## MgZnTe2 (space group Pmn21)
r2SCAN and r2SCAN+rVV10 results
highest linear electro-optical (Pockels) coefficient: 2.83 pm/V
largest product of the cubed refractive index and the Pockels coefficient: 45.0 pm/V
max. EO figure of merit n³r/ε_r (ε_r parallel to the field): 5.03 pm/V